Simulation summary

r²SCAN molecular dynamics predicts that the recoil ejection of Si from the surface of bare C54-TiSi2(001) (kick along the outward normal to the Si atom, which has 4 Si-Ti and 3 Si-Si bonds to the surface and is outermost, 1.57 nm² cell at 0 K, one trajectory after a recoil of 5.949 eV) has a kinetic energy of the Si along the normal (at 8.43 fs) of 5.51 eV, a kinetic energy of the Si along the normal (at 17.45 fs) of 4.80 eV, a kinetic energy of the Si along the normal (at 25.5 fs) of 4.12 eV, a kinetic energy of the Si along the normal (at 36.18 fs) of 3.06 eV, a kinetic energy of the Si along the normal (at 48.9 fs) of 1.99 eV and a kinetic energy of the Si along the normal (at 64.62 fs) of 1.25 eV.